- ZrCu2Sn [P63/mmc], Hf-for-Zr substitution, substituted fraction x = 1/8: HSE N(E) within ~0.4 eV of EF 0.195 states/eV per atom
- BaAgI3 [C2/m]: r2SCAN+D4 conduction-band effective mass 0.39 mₑ
- Ti3Te [Pm-3m], (111) surface, 9.4 Å thin film: GGA-PBEsol work function Φ 3.90 eV
- NbVO5 [P21/m], (010) surface, 9.2 Å film: HSE surface energy per unit area 0.73 J m-2
- CaAuZn3 [C2/c]: SG4 N(E) within ~0.4 eV of EF 0.442 states/eV per atom
- IrCo4Pt [P-3m1], (10-10) surface, 9.0 Å thin film: GGA-PBEsol work function Φ 4.95 eV
- half-Heusler TiPtGe, Ru-for-Ge substitution, substituted fraction x = 1/8: r²SCAN substitution energy E_sub 3.85 eV
- PbFCl-type NdSeF, (100) surface, 8.0 Å thin film: GGA-PBEsol mean distance to the closest neighbouring atom 2.511 Å, z_max − z_min of the slab's atomic positions 6.894 Å, shortest nearest-neighbor distance 2.285 Å